{"formula": "RbIF", "sg": "I4/mmm, No. 139", "case": "(101) slab, 8.1 Å slab", "xc": "r2SCAN", "ionization potential [eV]": 4.47}